Q: What does LDA give for 15R-SiC?
A: The hole mass (harmonic mean over directions) is 0.638 m_e.
In the lab, SiC (α, P63mc) shows a hole mass of 1 m_e (weighted average).

Task: estimate the PBE result for ordered Ba₂Hf₁.₅Zr₀.₅O₅S (P4mm, no. 99) (+2% biaxial strain in the (001) plane) (remark: doubtful).
Answer: energy relative to the unstrained cell 12.28 meV/atom